DFT results

r2SCAN run on K2LiAlH6 in Fm-3m finished: volume = 11.8 Å³/atom
HSE06 run on Ge3C in P3m1 finished: near-Fermi-level density of states (DOS, window half-width ≈ 0.2 eV) = 0.106 states/eV per atom